First-principles data

## Ti₂Ta₂NbCo₅ [P4/mmm, No. 123], under biaxial strain of -1.5% in the (110) plane
DFT (PBEsol) results
remark: doubtful
energy relative to the unstrained structure: 4.029 meV per atom

## GeSc2SeTe3 [Imm2], -3.6% biaxial strain in the (001) plane, other dimensions held
DFT (PBE) results
energy relative to the unstrained structure: 34.64 meV per atom
mean in-plane normal stress in the tension-positive convention: -5.993 GPa

## SiO₂ [P3₁21, No. 152], +3.6% biaxial strain parallel to (0001), zero out-of-plane strain
DFT (PBEsol) results
energy relative to the unstrained structure: 7.386 meV per atom
mean in-plane normal stress in the tension-positive convention: 2.378 GPa

## SiGe [P3m1], +1% uniaxial strain along [1-100], other dimensions held
PET-OMat-S+D3(BJ) (machine-learned potential) results
energy relative to the unstrained structure: 1.036 meV per atom
σ_uniaxial (tensile > 0): 1.506 GPa

## AgCuCl₂ [P3m1, No. 156], under biaxial strain of +1.2% in the (0001) plane
MACE-MPA-0+D3(BJ) (machine-learned potential) results
energy relative to the unstrained structure: 0.513 meV per atom
mean in-plane normal stress in the tension-positive convention: 0.317 GPa

## ScFe₃Mn₃Sn₆ [P6mm, No. 183], under biaxial strain of +0.75% in the (0001) plane
SevenNet-0 (machine-learned potential) results
energy relative to the unstrained structure: 1.030 meV per atom
mean in-plane normal stress in the tension-positive convention: 1.232 GPa

## ordered V₃Ge₀.₅Si₀.₅ [Pm3̄, No. 200], +1% strain along the [001] axis, no transverse cell relaxation
PET-OMat-S (machine-learned potential) results
energy relative to the unstrained structure: 0.905 meV per atom
σ_uniaxial (tensile > 0): 2.226 GPa

## ordered Hf₀.₅Ti₀.₅NbO₄ [Cmm2, No. 35], +1.5% strain applied along the [001] axis
MACE-MPA-0 (machine-learned potential) results
energy relative to the unstrained structure: 1.568 meV per atom
σ_uniaxial (tensile > 0): 2.841 GPa

## C [Fd3̄m, No. 227], under biaxial strain of +3.6% in the (001) plane
DFT (PBE) results
energy relative to the unstrained structure: 48.42 meV per atom
mean in-plane normal stress in the tension-positive convention: 34.76 GPa

## ordered K₀.₅Li₀.₅TaO₃ [R3, No. 146], +3% strain along the [0001] axis, no transverse cell relaxation
SevenNet-l3i5 (machine-learned potential) results
remark: doubtful
energy relative to the unstrained structure: 7.336 meV per atom
σ_uniaxial (tensile > 0): 6.105 GPa

## Nb2MoReSeS7, sheet, +3% biaxial strain in its plane
PET-MAD-S 1.6 (machine-learned potential) results
energy relative to the unstrained structure: 23.91 meV per atom
mean normal membrane stress (tension positive): 3.907 N/m

## ordered GaP₀.₂₅As₀.₇₅ [Amm2, No. 38], +3% biaxial strain parallel to (001), zero out-of-plane strain
PET-OMat-S (machine-learned potential) results
energy relative to the unstrained structure: 17.41 meV per atom
mean in-plane normal stress in the tension-positive convention: 3.760 GPa

## BaSrSb4O12 [P2/m], +0.75% uniaxial strain along [100]
DFT (PBEsol) results
energy relative to the unstrained structure: 0.365 meV per atom
σ_uniaxial (tensile > 0): 1.090 GPa

## zinc-blende BeSe [F-43m], -3.6% uniaxial strain along [111], other dimensions held
PET-MAD-S 1.6+D3(BJ) (machine-learned potential) results
energy relative to the unstrained structure: 12.70 meV per atom
σ_uniaxial (tensile > 0): -6.900 GPa

## Al₂GaAs₃ [I4̄m2, No. 119], under biaxial strain of +3% in the (110) plane
SevenNet-l3i5 (machine-learned potential) results
energy relative to the unstrained structure: 11.42 meV per atom
mean in-plane normal stress in the tension-positive convention: 2.563 GPa

## HgBe₃S₂Se₂ [Pmm2, No. 25], under biaxial strain of +1% in the (010) plane
r2SCAN meta-GGA results
energy relative to the unstrained structure: 1.810 meV per atom
mean in-plane normal stress in the tension-positive convention: 1.630 GPa

## ordered BaZr₀.₅Ti₀.₅O₃ [P4/mmm, No. 123], under biaxial strain of +1.5% in the (001) plane
DFT (PBEsol) results
energy relative to the unstrained structure: 6.172 meV per atom
mean in-plane normal stress in the tension-positive convention: 4.911 GPa

## AsSbSeTe₂, two-dimensional (2D) nanosheet, biaxially strained in plane by +1.5%
MACE-MPA-0 (machine-learned potential) results
energy relative to the unstrained structure: 2.972 meV per atom
mean normal membrane stress (tension positive): 1.041 N/m

## BaPbZr₂O₆ [Pmm2, No. 25], under biaxial strain of -3% in the (001) plane
vdW-DF results
energy relative to the unstrained structure: 20.21 meV per atom
mean in-plane normal stress in the tension-positive convention: -6.205 GPa

## CdZn₅S₄Se₂ [P3m1, No. 156], +0.8% strain applied along the [11̄00] axis
MACE-MPA-0+D3(BJ) (machine-learned potential) results
energy relative to the unstrained structure: 0.311 meV per atom
σ_uniaxial (tensile > 0): 0.574 GPa

## MnFeCo₆ [P4/mmm, No. 123], under biaxial strain of +0.8% in the (110) plane
MEAM (force field) results
energy relative to the unstrained structure: 1.507 meV per atom
mean in-plane normal stress in the tension-positive convention: 2.663 GPa

## ordered Sc₀.₆In₀.₂Ga₀.₂N [I4mm, No. 107], -1% strain applied along the [001] axis
SevenNet-0 (machine-learned potential) results
energy relative to the unstrained structure: 0.990 meV per atom
σ_uniaxial (tensile > 0): -2.761 GPa

## ordered Sn₀.₅Si₀.₅C [P6₃mc, No. 186], -1.5% strain applied along the [0001] axis
B3LYP results
remark: doubtful: it includes the strain energy of another functional's geometry
energy relative to the unstrained structure: 4.263 meV per atom

## CuSnO₂, two-dimensional (2D) nanosheet, biaxially strained in plane by -0.75%
DFT (PBEsol) results
energy relative to the unstrained structure: 1.707 meV per atom
mean normal membrane stress (tension positive): -0.901 N/m